Simulation summary

Hf2MgO6Zn (R3) by HSE06@PBE => computed lowest direct bandgap 5.748 eV